Computed values

r²SCAN run on Hf5Ru6Sn [Immm] finished: Fermi-level DOS projected onto Hf 5d orbitals (per eV per Hf atom) = 0.081, Fermi-level DOS projected onto Ru 4d orbitals (per eV per Ru atom) = 0.042, Fermi-level DOS projected onto Sn 5s orbitals (per eV per Sn atom) = 0.001, Fermi-level DOS projected onto Sn 5p orbitals (per eV per Sn atom) = 0.085
r²SCAN run on Pt3 Sc3 Zn2 [P6_3/mcm, hexagonal] finished: Fermi-level DOS projected onto Sc 3d orbitals (per eV per Sc atom) = 0.83, Fermi-level DOS projected onto Pt 5d orbitals (per eV per Pt atom) = 0.13, Fermi-level DOS projected onto Zn 3d orbitals (per eV per Zn atom) = 0.007
r²SCAN run on Hf1 O6 Rh1 Sr2 [C2/m, monoclinic] finished: Fermi-level DOS projected onto Sr 4d orbitals (per eV per Sr atom) = 0.048, Fermi-level DOS projected onto Rh 4d orbitals (per eV per Rh atom) = 2.08, Fermi-level DOS projected onto Hf 5d orbitals (per eV per Hf atom) = 0.026, Fermi-level DOS projected onto O 2p orbitals (per eV per O atom) = 0.26
r²SCAN run on Al1 N3 Ti2 V2 [P6_3/mmc, hexagonal] finished: Fermi-level DOS projected onto Al 3p orbitals (per eV per Al atom) = 0.12, Fermi-level DOS projected onto Ti 3d orbitals (per eV per Ti atom) = 0.36, Fermi-level DOS projected onto V 3d orbitals (per eV per V atom) = 0.45, Fermi-level DOS projected onto N 2p orbitals (per eV per N atom) = 0.064
r²SCAN run on Pt2 Sr1 Y1 [Pmn2_1, orthorhombic] finished: Fermi-level DOS projected onto Sr 4d orbitals (per eV per Sr atom) = 0.34, Fermi-level DOS projected onto Y 4d orbitals (per eV per Y atom) = 0.46, Fermi-level DOS projected onto Pt 5d orbitals (per eV per Pt atom) = 0.094
r²SCAN run on Ca2Cu3AgAs4 [P-4m2] finished: Fermi-level DOS projected onto Ca 3d orbitals (per eV per Ca atom) = 0.15, Fermi-level DOS projected onto Cu 3d orbitals (per eV per Cu atom) = 0.19, Fermi-level DOS projected onto Ag 4d orbitals (per eV per Ag atom) = 0.12, Fermi-level DOS projected onto As 4s orbitals (per eV per As atom) = 0.027, Fermi-level DOS projected onto As 4p orbitals (per eV per As atom) = 0.47
r²SCAN run on Mn3 Pd2 Pt3 [Cmmm, orthorhombic] finished: Fermi-level DOS projected onto Mn 3d orbitals (per eV per Mn atom) = 0.17, Fermi-level DOS projected onto Pd 4d orbitals (per eV per Pd atom) = 0.40, Fermi-level DOS projected onto Pt 5d orbitals (per eV per Pt atom) = 0.53
r²SCAN run on MgTaN2 [I41/amd] finished: Fermi-level DOS projected onto Ta 5d orbitals (per eV per Ta atom) = 0.58, Fermi-level DOS projected onto N 2p orbitals (per eV per N atom) = 0.096
r²SCAN run on Ba2InGa3Ge4 [P-4m2] finished: Fermi-level DOS projected onto Ge 4p orbitals (per eV per Ge atom) = 0.26
r²SCAN run on MgPd15In4 [P4/mmm] finished: Fermi-level DOS projected onto Pd 4d orbitals (per eV per Pd atom) = 0.79, Fermi-level DOS projected onto In 5s orbitals (per eV per In atom) = 0.20, Fermi-level DOS projected onto In 5p orbitals (per eV per In atom) = 0.16
r²SCAN run on In1 La2 Pt1 [Cmcm, orthorhombic] finished: Fermi-level DOS projected onto La 5d orbitals (per eV per La atom) = 0.93, Fermi-level DOS projected onto La 4f orbitals (per eV per La atom) = 0.092, Fermi-level DOS projected onto Pt 5d orbitals (per eV per Pt atom) = 0.099, Fermi-level DOS projected onto In 5s orbitals (per eV per In atom) = 0.039, Fermi-level DOS projected onto In 5p orbitals (per eV per In atom) = 0.57
r²SCAN run on BaCu2Al3 [Cmcm] finished: Fermi-level DOS projected onto Ba 5d orbitals (per eV per Ba atom) = 0.34, Fermi-level DOS projected onto Cu 3d orbitals (per eV per Cu atom) = 0.058, Fermi-level DOS projected onto Al 3p orbitals (per eV per Al atom) = 0.22
r²SCAN run on Al3 C1 Ta3 [Fd-3m, cubic] finished: Fermi-level DOS projected onto Ta 5d orbitals (per eV per Ta atom) = 0.65, Fermi-level DOS projected onto Al 3p orbitals (per eV per Al atom) = 0.13, Fermi-level DOS projected onto C 2p orbitals (per eV per C atom) = 0.14
r²SCAN run on Eu1 Mn1 S3 Tl1 [P2_1/m, monoclinic] finished: Fermi-level DOS projected onto Tl 6s orbitals (per eV per Tl atom) = 0.009, Fermi-level DOS projected onto Tl 6p orbitals (per eV per Tl atom) = 0.026, Fermi-level DOS projected onto Eu 5d orbitals (per eV per Eu atom) = 0.042, Fermi-level DOS projected onto Eu 4f orbitals (per eV per Eu atom) = 2.51, Fermi-level DOS projected onto Mn 3d orbitals (per eV per Mn atom) = 0.16, Fermi-level DOS projected onto S 3p orbitals (per eV per S atom) = 0.14
r²SCAN run on Al1 Cu3 [Pnma, orthorhombic] finished: Fermi-level DOS projected onto Cu 3d orbitals (per eV per Cu atom) = 0.099, Fermi-level DOS projected onto Al 3p orbitals (per eV per Al atom) = 0.40
r²SCAN run on Ge2 In3 Ni1 Sr3 [P-62m, hexagonal] finished: Fermi-level DOS projected onto Sr 4d orbitals (per eV per Sr atom) = 0.28, Fermi-level DOS projected onto Ni 3d orbitals (per eV per Ni atom) = 0.34, Fermi-level DOS projected onto In 5s orbitals (per eV per In atom) = 0.060, Fermi-level DOS projected onto In 5p orbitals (per eV per In atom) = 0.33, Fermi-level DOS projected onto Ge 4s orbitals (per eV per Ge atom) = 0.008, Fermi-level DOS projected onto Ge 4p orbitals (per eV per Ge atom) = 0.41
r²SCAN run on Fe1 Sn3 Y1 [Amm2, orthorhombic] finished: Fermi-level DOS projected onto Y 4d orbitals (per eV per Y atom) = 0.37, Fermi-level DOS projected onto Fe 3d orbitals (per eV per Fe atom) = 0.62, Fermi-level DOS projected onto Sn 5s orbitals (per eV per Sn atom) = 0.040, Fermi-level DOS projected onto Sn 5p orbitals (per eV per Sn atom) = 0.30
r2SCAN+rVV10 run on Bi1 Sb1 [R-3m, rhombohedral] finished: Fermi-level DOS projected onto Bi 6s orbitals (per eV per Bi atom) = 0.009, Fermi-level DOS projected onto Bi 6p orbitals (per eV per Bi atom) = 0.065, Fermi-level DOS projected onto Sb 5s orbitals (per eV per Sb atom) = 0.017, Fermi-level DOS projected onto Sb 5p orbitals (per eV per Sb atom) = 0.051
r²SCAN run on Cu1 P2 U1 [I4/mmm, tetragonal] finished: Fermi-level DOS projected onto U 6d orbitals (per eV per U atom) = 0.25, Fermi-level DOS projected onto U 5f orbitals (per eV per U atom) = 1.81, Fermi-level DOS projected onto Cu 3d orbitals (per eV per Cu atom) = 0.044, Fermi-level DOS projected onto P 3p orbitals (per eV per P atom) = 0.18
r²SCAN run on Au1 Fe2 Ni1 [P4/mmm, tetragonal] finished: Fermi-level DOS projected onto Fe 3d orbitals (per eV per Fe atom) = 0.47, Fermi-level DOS projected onto Ni 3d orbitals (per eV per Ni atom) = 0.29, Fermi-level DOS projected onto Au 5d orbitals (per eV per Au atom) = 0.073
r²SCAN run on LaFe3Ga2 [P6/mmm] finished: Fermi-level DOS projected onto La 5d orbitals (per eV per La atom) = 0.59, Fermi-level DOS projected onto La 4f orbitals (per eV per La atom) = 0.084, Fermi-level DOS projected onto Fe 3d orbitals (per eV per Fe atom) = 0.83, Fermi-level DOS projected onto Ga 4s orbitals (per eV per Ga atom) = 0.023, Fermi-level DOS projected onto Ga 4p orbitals (per eV per Ga atom) = 0.25
r²SCAN run on Ge2 La3 Rh1 [Pnma, orthorhombic] finished: Fermi-level DOS projected onto La 5d orbitals (per eV per La atom) = 0.16, Fermi-level DOS projected onto La 4f orbitals (per eV per La atom) = 0.025, Fermi-level DOS projected onto Rh 4d orbitals (per eV per Rh atom) = 0.10, Fermi-level DOS projected onto Ge 4s orbitals (per eV per Ge atom) = 0.004, Fermi-level DOS projected onto Ge 4p orbitals (per eV per Ge atom) = 0.11
r²SCAN run on ZrOs [Pm-3m] finished: Fermi-level DOS projected onto Zr 4d orbitals (per eV per Zr atom) = 0.16, Fermi-level DOS projected onto Os 5d orbitals (per eV per Os atom) = 0.11
r²SCAN run on V6Mo5Sn [Immm] finished: Fermi-level DOS projected onto V 3d orbitals (per eV per V atom) = 0.80, Fermi-level DOS projected onto Mo 4d orbitals (per eV per Mo atom) = 0.37, Fermi-level DOS projected onto Sn 5s orbitals (per eV per Sn atom) = 0.040, Fermi-level DOS projected onto Sn 5p orbitals (per eV per Sn atom) = 0.22
r²SCAN run on Ca2NiAl4Ge2 [I4/mmm] finished: Fermi-level DOS projected onto Ca 3d orbitals (per eV per Ca atom) = 0.47, Fermi-level DOS projected onto Ni 3d orbitals (per eV per Ni atom) = 0.19, Fermi-level DOS projected onto Al 3p orbitals (per eV per Al atom) = 0.11, Fermi-level DOS projected onto Ge 4s orbitals (per eV per Ge atom) = 0.019, Fermi-level DOS projected onto Ge 4p orbitals (per eV per Ge atom) = 0.27
r²SCAN run on UIrSi [Pnma] finished: Fermi-level DOS projected onto U 6d orbitals (per eV per U atom) = 0.20, Fermi-level DOS projected onto U 5f orbitals (per eV per U atom) = 0.77, Fermi-level DOS projected onto Ir 5d orbitals (per eV per Ir atom) = 0.16, Fermi-level DOS projected onto Si 3p orbitals (per eV per Si atom) = 0.14
r²SCAN run on Ca3 Fe2 Ge7 [Cmmm, orthorhombic] finished: Fermi-level DOS projected onto Ca 3d orbitals (per eV per Ca atom) = 0.26, Fermi-level DOS projected onto Fe 3d orbitals (per eV per Fe atom) = 1.14, Fermi-level DOS projected onto Ge 4s orbitals (per eV per Ge atom) = 0.059, Fermi-level DOS projected onto Ge 4p orbitals (per eV per Ge atom) = 0.34
r²SCAN run on Ge2 Sb2 Sc5 [Cmce, orthorhombic] finished: Fermi-level DOS projected onto Sc 3d orbitals (per eV per Sc atom) = 1.21, Fermi-level DOS projected onto Ge 4s orbitals (per eV per Ge atom) = 0.005, Fermi-level DOS projected onto Ge 4p orbitals (per eV per Ge atom) = 0.067, Fermi-level DOS projected onto Sb 5s orbitals (per eV per Sb atom) = 0.006, Fermi-level DOS projected onto Sb 5p orbitals (per eV per Sb atom) = 0.054
r2SCAN+U run on K3Ag2CrF9 [P-3m1] finished: Fermi-level DOS projected onto Ag 4d orbitals (per eV per Ag atom) = 0.87, Fermi-level DOS projected onto Cr 3d orbitals (per eV per Cr atom) = 0.041, Fermi-level DOS projected onto F 2p orbitals (per eV per F atom) = 0.11
r²SCAN run on Cu1 Ir6 Ru1 [P4/mmm, tetragonal] finished: Fermi-level DOS projected onto Ru 4d orbitals (per eV per Ru atom) = 0.95, Fermi-level DOS projected onto Ir 5d orbitals (per eV per Ir atom) = 1.02, Fermi-level DOS projected onto Cu 3d orbitals (per eV per Cu atom) = 0.65
r2SCAN+rVV10 run on SrPdPtBi2 [P21/m] finished: Fermi-level DOS projected onto Sr 4d orbitals (per eV per Sr atom) = 0.33, Fermi-level DOS projected onto Pd 4d orbitals (per eV per Pd atom) = 0.32, Fermi-level DOS projected onto Pt 5d orbitals (per eV per Pt atom) = 0.27, Fermi-level DOS projected onto Bi 6s orbitals (per eV per Bi atom) = 0.048, Fermi-level DOS projected onto Bi 6p orbitals (per eV per Bi atom) = 0.48
r²SCAN run on Ag4 Al2 Mg1 [I4/mmm, tetragonal] finished: Fermi-level DOS projected onto Ag 4d orbitals (per eV per Ag atom) = 0.034, Fermi-level DOS projected onto Al 3p orbitals (per eV per Al atom) = 0.27